DFT results

GW (G0W0 from r2SCAN) gives hexagonal ZnTe (No. 181) (under biaxial strain of -3.6% in the (11-20) plane) a calculated min. direct gap of 1.312 eV. Experimentally, unstrained ZnTe (cubic, F-43m) has a band gap of 2.2 eV (298 K). PBEsol0 predicts that monoclinic ZrPt2Se6 (No. 12) (under biaxial strain of -2.4% in the (001) plane) has a calculated min. direct gap of 1.776 eV. HSE06+D3 gives Mo3Se4Te2 (P3m1) (at 4 GPa) a calculated min. direct gap of 1.329 eV. HSE06+D3(BJ) predicts that monoclinic C3H6N2S (No. 14) (P = 0.5 GPa) has a calculated min. direct gap of 4.897 eV. r2SCAN+D3(BJ) gives monoclinic Ta2PdS6 (No. 12) (under biaxial strain of +2% in the (100) plane) (remark: doubtful: the gap is so narrow that the bands may be crossed or inverted) a calculated min. direct gap of 0.521 eV. DD-RSH-CAM predicts that trigonal LaInGeN2O2 (No. 156) has a calculated min. direct gap of 2.420 eV. evGW0@r2SCAN gives orthorhombic Y3TaO7 (No. 63) (+6.75% shear, axes [001] and [100]) a calculated min. direct gap of 5.677 eV. HSE06 predicts that orthorhombic CuAg3Mo2Te8 (No. 22) (under biaxial strain of +1% in the (010) plane) has a calculated min. direct gap of 0.683 eV. HSE06 predicts that orthorhombic MgAsF5 (No. 71) has a calculated min. direct gap of 4.425 eV. SCAN gives MgSnF6 (P-31c) a calculated min. direct gap of 6.019 eV. HSE06 gives tetragonal Ba2OsN2 (No. 139) a calculated min. direct gap of 1.039 eV. vdW-DF-C09 gives trigonal Sn2Mg2SeTe3 (No. 156) a calculated min. direct gap of 0.442 eV. HSE06 gives Ge2TeS3 (C2) (+0.5% uniaxial strain along [010]) a calculated min. direct gap of 2.789 eV and a median photon energy of the optical transitions of 6.155 eV. HSE06+D3 predicts that triclinic C3S8 (No. 2) (P = 1 GPa) has a calculated min. direct gap of 2.648 eV and a directional harmonic mean hole mass ⟨1/mh*⟩⁻¹ of 1.399 m0. HSE06 predicts that trigonal Ag3AlGa2S6 (No. 159) ([11-20] axis strained uniaxially by +0.8%) has a calculated min. direct gap of 2.267 eV. LDA gives cubic SrSiO3 (No. 221) a calculated min. direct gap of 3.880 eV. HSE06 predicts that monoclinic CdN4H8Cl2 (No. 12) has a calculated min. direct gap of 5.999 eV and a median photon energy of the optical transitions of 11.72 eV. HSE06 predicts that monoclinic Pb5ZnSe6 (No. 12) has a calculated min. direct gap of 1.404 eV. WC predicts that ThTeF2 (Pmmn) has a calculated min. direct gap of 1.266 eV. HSE06 gives rhombohedral MgHg3S2Se2 (No. 160) (under biaxial strain of +2% in the (0001) plane) a calculated min. direct gap of 0.474 eV. DD-RSH-CAM predicts that Ga7AlTeSe7 (P3m1) (+1% uniaxial strain along [1-100]) has a calculated min. direct gap of 1.693 eV. r2SCAN+D3(BJ) gives monoclinic Ge2H6Zn (No. 14) a calculated min. direct gap of 3.175 eV. r2SCAN50 gives C40 CrSi2 ([11-20] axis strained uniaxially by -2%) a calculated min. direct gap of 4.438 eV. In the lab, unstrained CrSi2 (P6222) shows a smallest direct gap of 0.67 eV (optical absorption). evGW0@r2SCAN predicts that orthorhombic Zn4SSe3 (No. 25) has a calculated min. direct gap of 2.928 eV.